Within r²SCAN+rVV10, HfS2 (P-3m1, No. 164) (1T, tensile strain along [2-1-10] with all other stresses allowed to relax) (remark: past the first instability in r2SCAN+rVV10) is found to have a lateral strain ε_lat parallel to [01-10] at 25.6% axial extension of -5.7 %. the transition state for the gas-phase protolysis reaction RuO(NH2)2F2 + NH3 → RuO(NH2)3F + HF (singlet reaction channel) was studied in ωB97X-V, where its length of the breaking Ru–F bond equals 2.46 Å, its Mayer bond order (MBO) of the Ru–F bond being broken equals 0.29, its length of the breaking H–N bond equals 1.19 Å, its Mayer bond order (MBO) of the H–N bond being broken equals 0.59, its d(Ru–N) of the forming bond equals 2.05 Å and its Mayer bond order of the incipient Ru···N bond equals 0.73. The mean line of the regular O atoms 3 to 5.5 Å from the metal in the amorphous Al2O3 in a stack of non-crystalline Al2O3 confined between the (001) faces of two TaN electrodes was studied in PBEsol on r²SCAN geometries (remark: one small model of the interface; the stack has a lower, rebuilt form), where its SD of the initial-state O 1s CLS over atomic sites equals 0.40 eV. Silicon-site vanadium adjacent to a vacant carbon site in 4H-CSi (4H polytype, charge +2, spin 1/2, on the hexagonal site of C and the quasi-cubic site of Si, about Cs symmetry, nucleus: Si with 4 C at 1.88 to 1.91 Å, 3.31 Å from the atom with the most spin) was studied in DD-PBE0 on HSE06 geometries, where its site spin magnetisation (Voronoi-cell integration) equals 0.009 electrons.